When Fe5Co2 (space group I4/mmm) is calculated with r2SCAN, the saturation magnetic polarisation Js is 2.49 T and the spin polarization at EF is -38 %.
When NiGeAsO6 (space group P-31c) is calculated with r²SCAN+U, the elastic tensor component C11 is 367 GPa, the elastic tensor component C12 is 159 GPa, the elastic tensor component C13 is 93.5 GPa, the elastic tensor component C33 is 226 GPa, the elastic tensor component C44 is 49.6 GPa and the elastic tensor component C15 is -18.6 GPa.
We ran r²SCAN+rVV10 on Sr8N4S (space group F-43m) and found that its calculated hydrostatic deformation potential of the lowest direct gap (dE/d ln V) is -0.15 eV and its bulk modulus of elasticity is 43.2 GPa.
We ran r2SCAN on La2MgAg4Al3 (space group P-4m2) and found that its saturation magnetic polarisation Js is 0.019 T and its spin polarization at EF is 8 %.
We ran r²SCAN+rVV10 on Rb2PaU2Se6 (space group C2/m) and found that its atomic volume is 34.2 Å³ per atom.
We ran r2SCAN on Li2CrHfS4 (space group P2/m) and found that its unsigned quadrupole coupling constant (QCC) of Hf is 260 MHz and its highest Hf NQR frequency is 54.5 MHz.
When SrPt2Au4 (space group I4/mmm) is calculated with r2SCAN, the intensity reflection coefficient at 450 nm is 48 %, the intensity reflection coefficient at 550 nm is 52 %, the intensity reflection coefficient at 633 nm is 59 % and the intensity reflection coefficient at 650 nm is 59 %.
We ran r²SCAN+rVV10 on Ba2AgZrS5 (space group Cmc21) and found that its Ag 4d contribution to N(EF) in states per eV per Ag atom is 0.46, its Ba 5d contribution to N(EF) in states per eV per Ba atom is 0.050, its Zr 4d contribution to N(EF) in states per eV per Zr atom is 0.064 and its S 3p contribution to N(EF) in states per eV per S atom is 0.41.
We ran r2SCAN on Ba5Pd6Ge6 (space group Im-3m) and found that its average Bader volume of Ba is 26.7 Å³, its average Bader volume of Pd is 22.0 Å³ and its average Bader volume of Ge is 24.4 Å³.
When Li3Mg2ReO6 (space group C2/m) is calculated with r2SCAN, the enthalpy of formation is -2.32 eV/atom.
When FeCo2Ir (space group Fm-3m) is calculated with r2SCAN, the unscreened Drude ħω_p is 6.77 eV, the lowest volume plasmon energy Ep is 15.73 eV, the −ε1/ε2 at 633 nm is 0.08, the fraction of incident sunlight absorbed by an opaque specimen is 35 %, the visible light transmittance of a 10 nm film is 19 % and the mean interband ε″ (800–2500 nm) is 24.
When Er6Ni2Sn (space group Immm) is calculated with r2SCAN, the interband part of Im ε(ω) at a photon energy of 3 eV is 12 and the interband part of Im ε(ω) at a photon energy of 5 eV is 6.0.